Computed values

clean GaP(110), neutral N atom on P's site, 1.25 nm² cell by r2SCAN+rVV10 (remark: this method missed its lab check) => E_seg (layer 6 → top layer), negative if favorable -0.25 eV, E_seg(6→2), negative = favourable -0.28 eV, segregation energy from the 6th to the 3rd atomic layer, negative if favorable 0.07 eV, segregation energy from the sixth to the fourth atomic layer, negative if favourable -0.03 eV
adsorbed C₆H₆ on Mo(321) with preadsorbed O at 16.2 atoms/nm², supercell area of 1.11 nm² by rev-vdW-DF2 => sum of net atomic Bader charges over the adsorbate 0.24 e, Δφ on adsorption -0.60 eV, highest-frequency harmonic mode of the adsorbate 3109 1/cm
amorphous phase of In-Ga-Zn-O with 5:1:3 cation stoichiometry, H atom (neighbours In at 1.84 Å (which has 4 O), In at 1.91 Å (5 O); nearest O at 2.52 and 2.77 Å) at an O vacancy with one H 2.4 Å away (charge 0; as H on metal; the missing O was bonded to 2 In, 1 Ga and 1 Zn; the metals nearest to the vacant site are In at 2.0 Å, In at 2.0 Å, In at 2.6 Å, In at 3.3 Å and Ga at 3.5 Å) by LAK on r2SCAN geometries (remark: a learned potential made the glass; the structure isn't a minimum in HSE06; it may ionize in a larger cell; this form is never the stable one in HSE06) => s-channel spin population in the atom's projector augmented-wave sphere 0.008 electrons
hexagonal GaN, defect pair of substitutional Fe on the Ga site and Li at an interstitial site, charge 0, Cs symmetry, local vibrational mode: the 6th highest of 6, in a phonon gap by r2SCAN => fractional contribution of the defect's lithium atom to the kinetic energy of the mode 0.74, mode kinetic energy fraction on N at 1.88 Å from the defect's Li 0.04, mode KE fraction on one Ga (2.46 Å from defect Li) 0.03, mode KE fraction on one Ga (2.34 Å from defect Li) 0.02, tilt of the defect Li atom's oscillation direction away from the c-axis 21 degrees
Ir(CH₂CH)(C₂H₄)(acac)/Ir(100), acac: acetylacetonate by optB88-vdW//rev-vdW-DF2 (remark: the same calculation in rev-vdW-DF2 missed its lab check) => reaction energy to form it from solid iridium and gaseous CH₄, H₂O and H₂ 6.21 eV
GaN, layered hexagonal, buckling suppressed by constraint, cation-site dopants Mg (12.5%) and W (4.17%), zero stress, one Ga₄₀Mg₆W₂N₄₈ special quasirandom structure (SQS) by r2SCAN+rVV10 (remark: not checked against measurements) => energy referenced to the wurtzite polymorph 333.7 meV per formula unit
wurtzite ZnO (P6₃mc, no. 186), defect pair of substitutional Na on the Zn site and Li at an interstitial site, charge 0, Cs symmetry, local vibrational mode: the highest of 2 by PBEsol at r2SCAN's lattice (remark: its lab check passed, but had no case like this; the structure may be metastable in r2SCAN) => harm. freq. 637 1/cm
α-cristobalite SiO₂(101) surface with 4.9 OCH₃ groups per nm², etch step (*O)3Si(OCH3) + HCl(g) → (*O)3SiCl + CH3OH(g) (HCl replacing OCH3), cell area 1.63 nm² by r2SCAN+rVV10 (remark: charges from the smooth valence density) => partial charge (Bader) on the reacting silicon at the transition state 3.19 e, partial charge (Bader) on the reacting oxygen at the transition state -1.28 e, partial charge (Bader) on the reacting chlorine at the transition state -0.76 e, partial charge (Bader) on the reacting hydrogen at the transition state 0.67 e
regular Ga atom (as a self-trapping site) near the interface of amorphous SiO2 on amorphous InGaZnO4, 5.4 Å into the amorphous InGaZnO4 from interface 1, at a site bonded to 4 O, Fermi level at the VBM of amorphous InGaZnO4 by r2SCAN (remark: one site in one model; not checked against measurements) => energy to form charge state 0 from the neutral as-built site 0.00 eV
CoSi₂(111) (bare, Si-Co-Si termination), Si atom (bonded to 3 H and N) of intact adsorbed SiH3(NMe2), surface coverage 0.91 nm⁻² by PBEsol ΔSCF on r2SCAN+rVV10 geometries (remark: its lab check passed, but had no case like this; at best metastable, as a reacted form is lower) => Si 2p3/2 core-level binding energy relative to E_F (calibrated against one experimental peak) 101.20 eV, Si 2p3/2 core-level shift with respect to the substrate line 1.63 eV
amorphous phase of In-Ga-Zn-O with 4:1:1 cation stoichiometry, In atom (bonded to 5 O; 3.14 Å from the defect) at an O vacancy (charge 0; the missing O was bonded to 3 In; nearest metals In at 1.7 Å, In at 2.1 Å, In at 2.5 Å, In at 3.1 Å and In at 3.1 Å) by LAK on r2SCAN geometries (remark: such values missed their lab check, which had only other elements; a learned potential made the glass; it may ionize in a larger cell) => ¹¹⁵In quadrupolar coupling constant C_Q -273 MHz
hydroxylated m-HfO₂(-111) termination (per nm²: 2.3 terminal OH, 2.3 μ-OH, 2.3 H₂O), O atom (bonded to H and C, and to Hf of the surface) of intact adsorbed EtOH, surface coverage 0.76 nm⁻² by r2SCAN ΔSCF on r2SCAN+rVV10 geometries (remark: not checked against measurements) => O 1s core-level binding-energy shift from O bonded to H and C in ethanol vapor -0.37 eV, initial-state part of the O 1s shift (relative to O bonded to H and C in gaseous EtOH) 1.57 eV, final-state (screening) part of the O 1s shift (relative to O bonded to H and C in gaseous EtOH) -1.94 eV
InAlP2 (P-4m2) with Te on 6.25% of the P sites (1.4×10²¹ cm⁻³), ordered alloy, periodic array of neutral dopants, at the undoped r2SCAN lattice, no spin-orbit coupling by r2SCAN (remark: the same calculation in HSE06 missed its lab check; the sampled k-points may miss some valleys) => m*_opt (undoped host + jellium, same electron concentration) 0.445 m_e, bare plasma frequency ω_p of the dopant-free host with equally many electrons in jellium 2.05 eV
one F atom on free-standing graphene with a single C vacancy whose 3 rim atoms are replaced by N by r2SCAN+rVV10 (remark: the atom probably desorbs more easily than it passes) => ZPE correction to the sheet-crossing activation energy from the adsorbed state 0.01 eV
the gas-phase protolysis NbF4I + HI → NbF3I2 + HF by CCSD(T)//ωB97X-D3(BJ) (remark: the same calculation in ωB97M-V missed its lab check on transition metals' reaction enthalpies) => enthalpy change from reactants to products at 298 K 28.7 kJ mol⁻¹
gas-phase dissociative electron attachment e⁻ + MnCp(OH) → Mn(OH)⁻ + Cp by CCSD(T)//ωB97X-D3(BJ) (remark: not checked against measurements) => 0 K thermochemical threshold energy 2.39 eV
reaction Ni(acac)2(g) + 3/2 HCHO(g) → Ni(s) + 3 C2H2(g) + 11/2 CO(g) + 11/2 H2(g), acac: acetylacetonate by ωB97M(2) with measured sublimation enthalpies (remark: the same calculation in ωB97M-V missed its lab check) => reaction enthalpy ΔH at T = 298 K 10.91 eV
F–Si(100)(2×1) with one Si–F bond per dimer atom, Zr atom (in C9H17N2Zr; bonded to 2 N and 5 C, and to 2 F of the surface) of reacted ZrCp(NMe2)3 (split into C9H17FN2Zr (with F from the slab, on F) and C2H6N (on Si)), surface coverage 0.85 nm⁻² by PBEsol ΔSCF on r2SCAN+rVV10 geometries (remark: not checked against measurements; other products may be lower; less sure for a transition metal in a compound) => ΔBE Zr 3d5/2 vs. isolated ZrCp(NMe2)3 molecule (Zr bonded to 3 N and 5 C) 0.95 eV
SiCl₃–Cl bond-breaking step SiCl₄* → SiCl₃* + Cl* on Si-terminated TaSi₂(10-12) with 6.5 CH₃ nm⁻² preadsorbed, supercell area of 1.53 nm² by r2SCAN+rVV10//rev-vdW-DF2 (remark: the same calculation in rev-vdW-DF2 missed its lab check on clean surfaces' barriers; the surface itself rearranges; the barrier may be too low, as DFT didn't follow the whole path) => activation barrier relative to the adsorbed reactant 0.95 eV, E_a,app (from the gas-phase reactant) 0.57 eV
surface reaction HCOOH(ads) → HCOO(ads) + H(ads) on Rh(111) precovered with 1.9 ethylcyclopentadienyl groups per nm², supercell area of 1.57 nm² by RPBE//rev-vdW-DF2 (remark: any barrier to entering the layer is left out) => E_a,app (from the gas-phase reactant) 0.48 eV
gaseous Nb(O)Me3, name: trimethyloxoniobium by binary-encounter-Bethe (BEB) theory on G0W0 levels//ωB97X-D3(BJ) (remark: not checked against measurements) => maximum total electron-impact ionization cross section 16.6 Å², E(σ_max) for electron-impact ionization 74 eV
amorphous gallium-zinc oxide (1:1 Ga:Zn), Zn atom (bonded to 5 O; to 4 O without the defect; 2.83 Å from the defect) at an O vacancy (charge +2; the missing O was bonded to 1 Ga and 2 Zn; nearest metals Zn at 1.9 Å, Ga at 2.4 Å, Zn at 2.4 Å, Ga at 2.7 Å and Zn at 2.8 Å) by r2SCAN (remark: such values missed their lab check; a learned potential made the glass; the sign means little, as η is near 1) => ⁶⁷Zn NMR quadrupolar coupling parameter C_Q -12.1 MHz, EFG asymmetry parameter η 0.94
gas-phase dissociative electron attachment e⁻ + PMe2(OiPr) → PMe(OiPr)⁻ + CH3 by ωB97M-V//ωB97X-D3(BJ) (remark: not checked against measurements) => 0 K thermochemical threshold energy 2.54 eV
alpha-CaF₂, defect pair of substitutional Na on the Ca site and substitutional Na on the Ca site, most stable geometry for each charge state by r2SCAN (remark: the spin is unsure; not checked against measurements) => ΔV_rel (q = +1, E_F = E_V) 5.3 Å³, relaxation volume for q = +1, E_F at the CBM 16.1 Å³